First-principles data

r2SCANh predicts that HfZr₂PbO₈ (I4̄2m) (at 5 gigapascals) has a calculated band gap E_g of 3.50 eV.
HSE06 gives MgAuAgIn (F-43m) a calculated band gap E_g of 0.00 eV.